LAK on r2SCAN geometries predicts that an O atom (bonded to 2 In and 1 Zn; 3.08 Å from the defect) at an O vacancy holding one H (charge +1; as H on metal; the missing O was bonded to 3 In and 1 Ga; nearest metals Ga at 1.8 Å, In at 2.2 Å, In at 2.5 Å, In at 2.8 Å and In at 3.6 Å) in amorphous 10:1:1 indium-gallium-zinc oxide (remark: such values missed their lab check; a learned potential made the glass; the structure isn't a minimum in HSE06) has a ¹⁷O QCC (C_Q) of 3.20 MHz.

r2SCAN meta-GGA predicts that tetragonal O2Ru (P4_2/mnm) (rutile-type, [010] shear of (001) planes, otherwise stress-free) (remark: this method missed its lab check) has a theoretical strength in shear τth (first local maximum of the Cauchy stress) of 35.6 GPa and a ratio of ideal shear strength to shear modulus of 0.290.